First-principles data

We ran r²SCAN+rVV10//rev-vdW-DF2 on the reaction Ir(CH2CHCHCH2)(Cp)* → Ir(cyclo[CCHCHCHCH])(CH2CHCHCH2)* + H* on Ir(111) precovered with 1.9 (Cp) per nm² (1.61 nm² cell) (remark: the same calculation in rev-vdW-DF2 missed its lab check on clean surfaces' barriers; the layer has a lower arrangement that the search missed; it binds differently on the clean surface) and found that its energy of the transition state less that on the clean surface, both relative to the gas is 0.09 eV.
When the reaction Ru(EtCp)2* + O* → Ru(EtCp)* + cyclo[C(CH2CH3)(O)CHCHCHCH]* on Ru(10-15) precovered with 5.9 O per nm² (in-plane cell area 1.69 nm²) is calculated with optB88-vdW//rev-vdW-DF2 (remark: the same calculation in rev-vdW-DF2 missed its lab check on clean surfaces' barriers; the layer rearranges into a higher form than its reference, and a lower one may exist; the search may have missed a lower arrangement of the layer; only an estimate, as no saddle converged; the clean surface's cell may differ in width; the clean surface's value is doubtful), the energy of the transition state less that on the clean surface, both relative to the gas is 2.13 eV.
When N2H4* decomposition to NH2NH* and H* on the (110) face of molybdenum carrying 2.3 acetylacetonate groups per square nanometer (1.75 nm² cell, acac: acetylacetonate) is calculated with RPBE//rev-vdW-DF2 (remark: the layer has a lower arrangement that the search missed; the clean surface's cell may differ in width), the energy of the transition state less that on the clean surface, both relative to the gas is 0.61 eV.
We ran RPBE//rev-vdW-DF2 on Rh(CH2CHCH2)(CO)2* → Rh(CH2CHCH)(CO)2* + H* on Rh(211) precovered with 11.2 H/nm² (in-plane cell area 1.07 nm²) (remark: the layer rearranges into a higher form than its reference, and a lower one may exist; it binds differently on the clean surface) and found that its energy of the transition state less that on the clean surface, both relative to the gas is 1.34 eV.